ordered Cd0.75Zn0.25S [Amm2] by r2SCAN → computed widest gap near the Fermi level 1.648 eV, computed gap between filled and empty levels 1.648 eV
Ag2AlBO4 [I-4], Pb substituting for Al, 1 in 4 by HSE06 → computed widest gap near the Fermi level 1.033 eV, computed gap between filled and empty levels 0.450 eV, net spin moment of the cell 1 μB, largest spin moment on one atom 0.133 μB
Sb2SSeTe [P1], neutral Te vacancy (site 1 of 3), 30-atom cell by HSEsol → computed widest gap near the Fermi level 0.595 eV, computed gap between filled and empty levels 0.595 eV
ilmenite-type magnesium metasilicate by DD-PBE0 → computed widest gap near the Fermi level 9.845 eV, computed gap between filled and empty levels 9.845 eV; vs measured: MgSiO3 (enstatite, Pbca): band gap = 8.8 eV (300 K, normal-incidence specular reflectance)
H4CuBO4Cl [P4/n], neutral Cl-on-Cu antisite, 44-atom cell by HSE06 → computed widest gap near the Fermi level 1.792 eV, largest spin moment on one atom 0.812 μB
CoC4N2H4Cl2, C-site Si (Si_C) in a sheet, 1 in every 8 substituted by PBEsol (remark: doubtful: the cell isn't fully relaxed) → computed widest gap near the Fermi level 0.273 eV, computed gap between filled and empty levels 0.273 eV
CaTlSbCl6 [P312] by HSE06 → computed widest gap near the Fermi level 3.889 eV, computed gap between filled and empty levels 3.889 eV
LaAuS2 [Pbcm] by GW (G0W0 from PBE) → computed widest gap near the Fermi level 1.973 eV, computed gap between filled and empty levels 1.973 eV